Calculated properties

We ran r²SCAN on SnGe3TeSe3 in Pm, #6 (remark: doubtful) and found that its electron effective mass m* is 0.27 m_0.
We ran PBEsol on RbSn2P3O12 in R-3 and found that its electron effective mass m* is 0.53 m_0.
We ran PBE on HfTiSe4 in P21/m and found that its electron effective mass m* is 0.39 m_0.
We ran PBEsol on Li2TaNbO6 in R3, #146 (3 GPa) (remark: doubtful: the result may have an error that comes from the set-up or the analysis) and found that its electron effective mass m* is 1.26 m_0.
When Na3SbSeS3 in R3m (-2.25% biaxial strain in the (0001) plane, other dimensions held) is calculated with PBE+D3, the electron effective mass m* is 0.79 m_0.
When ScGe2SbTe5 in P3m1, #156 is calculated with LDA, the electron effective mass m* is 0.26 m_0.
When GaAlS3 in Cc, #9 is calculated with PBEsol, the electron effective mass m* is 0.30 m_0.
We ran LDA+U on a freestanding sheet of CdZnCl4 and found that its electron effective mass m* is 0.41 m_0.
We ran PBEsol on Ca2HfZrO6 in P4/mmm, #123 and found that its electron effective mass m* is 0.50 m_0.
When W3MoS5Se3 in Pm, #6 (2 GPa) is calculated with GFN1-xTB (tight binding) (remark: doubtful), the electron effective mass m* is 0.84 m_0.
We ran r²SCAN on alpha-LiBO2 (ε_biax = -0.5% in the (001) plane) and found that its electron effective mass m* is 0.63 m_0.
We ran PBEsol on Cd7S5Se2 in R3m (-1% uniaxial strain along [1-100]) and found that its electron effective mass m* is 0.09 m_0.
When BaSrHf2O6 in P4/mmm, #123 (+2% strain applied along the [010] axis) is calculated with PBE, the electron effective mass m* is 0.48 m_0.
In the lab, unstrained SiC (phase not stated) shows an electron mass of 0.6 m_e (mean value). When 14H-SiC in P3m1 (-1.6% biaxial strain in the (0001) plane) is calculated with PBEsol, the electron effective mass m* is 0.48 m_0.
We ran LDA (VWN) on ZrSiC2 in R3m, #160 and found that its electron effective mass m* is 0.49 m_0.
We ran PBE+U on Sr2TiSnO6 in P4/mmm, #123 and found that its electron effective mass m* is 0.32 m_0.
We ran WC on GeSiO4 in I4_1md, #109 and found that its electron effective mass m* is 0.37 m_0.
When BeZn3S4 in P3m1, #156 is calculated with SCAN, the electron effective mass m* is 0.24 m_0.
We ran r2SCAN+D3(BJ) on HgZnS2 in P3m1, #156 and found that its electron effective mass m* is 0.12 m_0.
We ran LDA on MgHgZnTe3 in Imm2, #44 (+2% [010] uniaxial strain, lateral dimensions fixed) and found that its electron effective mass m* is 0.06 m_0.
When Sr3BAsO3 in P6_3/mmc, #194 is calculated with r2SCAN+D3(BJ)-ATM, the electron effective mass m* is 0.28 m_0.
We ran rev-vdW-DF2 on Sn3ZnO4 in C2/m, #12 and found that its electron effective mass m* is 0.59 m_0.
When La2YLuO6 in P3m1 (-1% biaxial strain in the (0001) plane) is calculated with PBEsol, the electron effective mass m* is 1.48 m_0.
When a freestanding sheet of W2S3Se (ε_biax = +2% in plane) is calculated with GFN1-xTB (tight binding), the electron effective mass m* is 0.38 m_0.